Computed values

Calculations on the (110) surface of tetragonal intermetallic Ba2SrMg [P4mm] (film thickness 12.0 Å) with r2SCAN yield a mean NN distance of 3.758 Å, a slab thickness d between the centres of the outermost atoms of 9.436 Å and a shortest interatomic contact of 3.487 Å. Calculations on the (11-20) surface of hexagonal intermetallic Mg2CoSn [P6_3/mmc] (film thickness 8.8 Å) with r2SCAN yield a mean NN distance of 2.639 Å, a slab thickness d between the centres of the outermost atoms of 6.892 Å and a shortest interatomic contact of 2.440 Å. Calculations on the (110) surface of CoPS [P21/c] (11.3 Å film) with r2SCAN yield a mean NN distance of 2.157 Å, a slab thickness d between the centres of the outermost atoms of 11.13 Å and a shortest interatomic contact of 2.095 Å. Calculations on a (110) slab of intermetallic ThAu2In (~12 Å thick, outermost Au replaced by Ag) with PBEsol yield a mean NN distance of 2.979 Å, a vertical distance between the top and bottom atoms of 10.48 Å and a nearest-neighbour distance from a substitution site to the rest of the slab of 2.943 Å. With r2SCAN, we obtain for the (10-10) surface of rhombohedral intermetallic IrNi [R-3m] (film thickness 5.3 Å) a mean NN distance of 2.482 Å, a slab thickness d between the centres of the outermost atoms of 4.423 Å and a shortest interatomic contact of 2.436 Å. With PBEsol, we obtain for the (11-20) surface of trigonal intermetallic Co3CuAl2 [P3m1] (film thickness 6.5 Å) a mean NN distance of 2.373 Å, a slab thickness d between the centres of the outermost atoms of 5.704 Å and a shortest interatomic contact of 2.293 Å. Calculations on the (010) surface of monoclinic intermetallic Ba3Pd2Cu2 [C2/m] (film thickness 6.6 Å) with r2SCAN yield a mean NN distance of 2.796 Å, a slab thickness d between the centres of the outermost atoms of 4.716 Å and a shortest interatomic contact of 2.438 Å. With r2SCAN, we obtain for the (100) surface of tetragonal Y5PtSe4 (yttrium platinum selenide) [I4/mmm] (film thickness 6.0 Å) a mean NN distance of 2.809 Å, a slab thickness d between the centres of the outermost atoms of 4.190 Å and a shortest interatomic contact of 2.685 Å. Calculations on the (10-10) surface of LaNiIn [P-62m] (12.8 Å film) with r2SCAN yield a mean NN distance of 2.798 Å, a slab thickness d between the centres of the outermost atoms of 11.49 Å and a shortest interatomic contact of 2.670 Å. Calculations on the (110) surface of cubic intermetallic MgZrPdCu [F-43m] (film thickness 9.1 Å) with r2SCAN yield a mean NN distance of 2.676 Å, a slab thickness d between the centres of the outermost atoms of 6.949 Å and a shortest interatomic contact of 2.623 Å. Calculations on the (101) surface of tetragonal BaCo6As4 (barium cobalt arsenide) [I4/mmm] (film thickness 11.2 Å) with PBEsol yield a mean NN distance of 2.359 Å, a slab thickness d between the centres of the outermost atoms of 10.81 Å and a shortest interatomic contact of 2.230 Å. Calculations on a (10-10) slab of intermetallic Ca6PdBi2 (about 7 Å thick, orientation given in the ordered crystal's axes, with strontium in place of the outermost calcium) with PBEsol yield a mean NN distance of 3.124 Å, a vertical distance between the top and bottom atoms of 6.196 Å and a nearest-neighbour distance from a substitution site to the rest of the slab of 3.204 Å. With rVV10, we obtain for a 2D slab of monoclinic vanadium(III) chloride [C2/m] (1L nanosheet) a mean NN distance of 2.389 Å, a vertical distance between the top and bottom atoms of 2.881 Å, a unit-cell parameter a of 6.058 Å and a b-axis lattice constant of 10.30 Å. With PBEsol, we obtain for the (11-20) surface of Co2AgAl4 [R-3m] (5.6 Å film) a mean NN distance of 2.406 Å, a slab thickness d between the centres of the outermost atoms of 4.463 Å and a shortest interatomic contact of 2.312 Å. With r2SCAN, we obtain for the (110) surface of tetragonal intermetallic Mg5La4Y [P4/mmm] (film thickness 11.0 Å) a mean NN distance of 3.331 Å, a slab thickness d between the centres of the outermost atoms of 8.540 Å and a shortest interatomic contact of 3.179 Å. With r2SCAN, we obtain for the (100) surface of orthorhombic intermetallic Re3Ru [Imm2] (film thickness 8.2 Å) a mean NN distance of 2.567 Å, a slab thickness d between the centres of the outermost atoms of 6.730 Å and a shortest interatomic contact of 2.532 Å. With r2SCAN, we obtain for the (10-10) surface of hexagonal HfTiGe (hafnium titanium germanide) [P-62m] (film thickness 12.1 Å) a mean NN distance of 2.658 Å, a slab thickness d between the centres of the outermost atoms of 10.64 Å and a shortest interatomic contact of 2.570 Å. With rVV10, we obtain for a 2D slab of monoclinic TaInOBr4 [C2] (4 ML) a mean NN distance of 2.511 Å, a vertical distance between the top and bottom atoms of 22.47 Å and an average layer-to-layer distance of 6.262 Å. With r2SCAN, we obtain for the (110) surface of orthorhombic intermetallic Ba3Au [Cmcm] (film thickness 8.4 Å) a mean NN distance of 3.252 Å, a slab thickness d between the centres of the outermost atoms of 7.356 Å and a shortest interatomic contact of 3.126 Å. Calculations on the (001) surface of orthorhombic intermetallic TaRh2 [Pnma] (film thickness 12.3 Å) with r2SCAN yield a mean NN distance of 2.543 Å, a slab thickness d between the centres of the outermost atoms of 10.61 Å and a shortest interatomic contact of 2.425 Å. With HSE06, we obtain for the (110) surface of tetragonal hafnium germanate [I4_1/amd] (film thickness 11.8 Å) a mean NN distance of 1.809 Å, a slab thickness d between the centres of the outermost atoms of 11.38 Å and a shortest interatomic contact of 1.728 Å. With r2SCAN, we obtain for the (11-20) surface of rhombohedral AuCrTe2 (gold chromium telluride) [R-3m] (film thickness 9.9 Å) a mean NN distance of 2.611 Å, a slab thickness d between the centres of the outermost atoms of 7.995 Å and a shortest interatomic contact of 2.562 Å. Calculations on a (110) slab of intermetallic V2MoPd (~11 Å thick, outermost Pd replaced by Zn) with PBEsol yield a mean NN distance of 2.538 Å, a vertical distance between the top and bottom atoms of 8.788 Å and a nearest-neighbour distance from a substitution site to the rest of the slab of 2.690 Å. With r2SCAN, we obtain for the (010) surface of Y3Sc7 [C2/m] (7.0 Å film) a mean NN distance of 3.172 Å, a slab thickness d between the centres of the outermost atoms of 4.905 Å and a shortest interatomic contact of 3.021 Å.